DFT results

compound & space group & case & theory & remark & result \\
\hline
W₃Ta₄ & R-3m, rhombohedral & Hf replacing Ta (next to 4 Ta and 4 W), 1 in 16 & AM05 & - & density of states within about 0.4 eV of the Fermi level 0.866 states/eV per atom \\
BiFr₂F₆ & - & (10-11) surface slab, about 8 Å thick (on the ordered crystal's own axes), with Cl for the outermost F & HISS & - & calculated band gap 0.00 eV \\
Cr3C2 & R-3c & (0001) surface, 4.5 Å film & PBEsol+SOC & - & density of states within about 0.2 eV of the Fermi level 0.850 states/eV per atom; largest spin moment on one atom 0.559 μB; largest orbital moment on one atom, in size 0.002 μB \\
AsSeCl & P2₁/m, monoclinic & two-dimensional structure, 2 layers & GW (G0W0 from PBEsol) & - & calculated band gap 1.99 eV \\
MnNi2 & I41/amd & - & PBEsol+SOC & - & net moment 1.41 μB/atom \\
HgZn4STe4 & R3m & (11-20) surface, 8.5 Å film & HISS+SOC & - & calculated band gap 2.37 eV \\
Co₂HfB₂(100) slab & I4/mmm, tetragonal & 6.8 Å film & PBEsol & - & surface energy 3.59 J/m2 \\
Sc2MnNiO6 & P21/c & - & r2SCAN & not the ground state & largest spin moment on one atom 2.696 μB \\
α-vanadia(100) slab & - & 5.3 Å film & LDA & - & ionization energy 8.58 eV \\
W₂NbTaS₈ & P3m1, trigonal & neutral interstitial Li atom, 36-atom cell & HSE06 & - & density of states within about 0.4 eV of the Fermi level 0.356 states/eV per atom \\
AuYSrSe₃(010) slab & P2₁/m, monoclinic & 10.2 Å film & optB88-vdW & doubtful: it includes the strain energy of another functional's geometry & surface energy 0.80 J/m2 \\
Al₂NiPtTi₂(11-20) slab & P-6m2, hexagonal & 4.3 Å film & EAM (force field) & - & surface energy 1.22 J/m2 \\